Calculated properties

| Compound | Symmetry | Case | Theory | Remark | Result | expt. |
|---|---|---|---|---|---|---|
| Ni4CuSn5 | P4/m | - | WC | - | density of states within about 0.2 eV of the Fermi level 0.550 states/eV per atom | - |
| ordered In0.8Ga0.2Bi | R3m | - | PBE+D4 | doubtful | density of states within about 0.2 eV of the Fermi level 0.135 states/eV per atom | - |
| BrPW | P-6m2 | - | rev-vdW-DF2 | - | density of states within about 0.2 eV of the Fermi level 0.892 states/eV per atom | - |
| Li2NbO4Zn | P-6m2 | - | DFT (r2SCAN) | - | density of states within about 0.2 eV of the Fermi level 0.053 states/eV per atom | - |
| Ti2Ni | I4/mcm | on the lattice of Zr2Ni | DFT (LDA) | - | density of states within about 0.2 eV of the Fermi level 2.017 states/eV per atom | - |
| CrS4V | P-6m2 | (0001) biaxial strain, ε∥ = +1.5%, ε⊥ = 0 | r2SCAN+rVV10 | doubtful: the run may have ended in a false, metastable or unconverged electronic or spin state | density of states within about 0.2 eV of the Fermi level 0.406 states/eV per atom; spin polarisation near the Fermi level 37.87 %; largest spin moment on one atom 2.261 μB | - |
| In3Lu2Zn3 | Pmm2 | - | DFT (LDA) | doubtful | density of states within about 0.2 eV of the Fermi level 0.423 states/eV per atom | - |
| Se5TaV | I4mm | under 4 GPa | DFT (r2SCAN) | - | density of states within about 0.2 eV of the Fermi level 0.571 states/eV per atom | - |
| CSi | Ama2 | - | DFT (LDA) | - | density of states within about 0.2 eV of the Fermi level 0.170 states/eV per atom | - |
| ordered Zr0.5Hf0.5Si | Pmc21 | - | LAK | - | density of states within about 0.2 eV of the Fermi level 0.206 states/eV per atom | - |
| ordered Zr0.5Ti0.5SSe | P-3m1 | - | PBE+D3(BJ) | - | density of states within about 0.2 eV of the Fermi level 0.165 states/eV per atom | - |
| PbSi3 | R3m | - | DFT (PBE) | - | density of states within about 0.2 eV of the Fermi level 0.109 states/eV per atom | - |
| Mn2Co4HgGe | R-3m | - | DFT (PBE) | - | density of states within about 0.2 eV of the Fermi level 0.769 states/eV per atom; spin polarisation near the Fermi level 35.85 %; largest spin moment on one atom 2.948 μB | - |
| CHf4In2N | P-3m1 | - | DFT (r2SCAN) | - | density of states within about 0.2 eV of the Fermi level 0.340 states/eV per atom | - |
| CSi7 | Amm2 | (001) biaxial strain, ε = -1.2% | GFN1-xTB (tight binding) | - | density of states within about 0.2 eV of the Fermi level 0.131 states/eV per atom; energy relative to the unstrained cell 2.406 meV/atom; mean in-plane stress, positive in tension -1.733 GPa | - |
| AgCo | Cmmm | lattice fixed to that of CoCu | PW91 | - | density of states within about 0.2 eV of the Fermi level 0.868 states/eV per atom; spin polarisation near the Fermi level -70.84 %; largest spin moment on one atom 1.509 μB | - |
| Heusler HfRu2Sn | Fm-3m | - | DFT (r2SCAN) | - | density of states within about 0.2 eV of the Fermi level 0.098 states/eV per atom; shear modulus (Hill average) 122.8 GPa; Young's modulus (Hill average) 310.9 GPa; elastic constant C11 389.5 GPa; elastic constant C12 136.7 GPa; elastic constant C44 120.5 GPa | - |
| AsGa2InSb2 | P3m1 | - | r2SCAN+D3(BJ) | - | density of states within about 0.2 eV of the Fermi level 0.049 states/eV per atom | - |
| Ga4N3P | P3m1 | - | DFT (PBEsol) | - | density of states within about 0.2 eV of the Fermi level 0.060 states/eV per atom | - |
| Nb2Cr2CN | P4mm | -0.75% biaxial strain in the (001) plane | DFT (LDA) | - | density of states within about 0.2 eV of the Fermi level 0.395 states/eV per atom; energy relative to the unstrained cell 2.762 meV/atom; mean in-plane stress, positive in tension -5.666 GPa | - |
| As3Sn4 | R-3m | - | optB88-vdW | doubtful | density of states within about 0.2 eV of the Fermi level 0.356 states/eV per atom | - |
| LiTi | P4/nmm | - | DFT (PBE) | - | density of states within about 0.2 eV of the Fermi level 0.869 states/eV per atom | - |
| Al | Fm-3m | - | r2SCAN+D3(BJ) | - | density of states within about 0.2 eV of the Fermi level 0.349 states/eV per atom; mean Fermi velocity 15.28 10⁵ m/s; shear modulus (Hill average) 48.72 GPa; Young's modulus (Hill average) 125.3 GPa; elastic constant C11 153.4 GPa; elastic constant C12 69.56 GPa | shear modulus = 25 GPa (approximate), Young's modulus = 69 GPa (bulk), C11 = 108.2 GPa (fcc, single crystal, 298 K), C12 = 61 GPa (single crystal, 300 K) |
| HfSe4Sn | - | two-dimensional crystal, +2% uniaxial strain along the shortest lattice vector, other dimensions fixed | optB86b-vdW | - | density of states within about 0.2 eV of the Fermi level 0.213 states/eV per atom | - |
| PtZn | P63/mmc | - | DFT (PBE) | doubtful | density of states within about 0.2 eV of the Fermi level 0.260 states/eV per atom | - |
| CuOPtSe | R3m | (10-10) biaxial strain, ε∥ = -1.5%, ε⊥ = 0 | AM05 | - | density of states within about 0.2 eV of the Fermi level 0.587 states/eV per atom | - |
| Ti2CSn MAX phase | P63/mmc | - | DFT (PBE) | - | density of states within about 0.2 eV of the Fermi level 0.473 states/eV per atom | - |
| CoFe | Pm-3m | - | AM05 | - | density of states within about 0.2 eV of the Fermi level 0.689 states/eV per atom; spin polarisation near the Fermi level -58.92 %; largest spin moment on one atom 2.724 μB | ordered moment = 2.9 μB (for Fe, ordered alloy, neutron diffraction and magnetometer) |
| AuMn2NiSb2 | R3m | (0001) biaxial strain, ε = +1% | vdW-DF-cx | - | density of states within about 0.2 eV of the Fermi level 0.223 states/eV per atom; spin polarisation near the Fermi level 63.13 %; largest spin moment on one atom 4.157 μB | - |
| Bi3GaIn3Sb | Pmm2 | +0.5% strain applied along the [100] axis | vdW-DF-C09 | doubtful | density of states within about 0.2 eV of the Fermi level 0.317 states/eV per atom | - |
| AgMg | Pm-3m | - | DFT (LDA) | - | density of states within about 0.2 eV of the Fermi level 0.272 states/eV per atom; mean Fermi velocity 12.84 10⁵ m/s | - |
| ClCuMgP | R3m | - | DFT (LDA) | - | density of states within about 0.2 eV of the Fermi level 0.269 states/eV per atom; mean Fermi velocity 6.167 10⁵ m/s | - |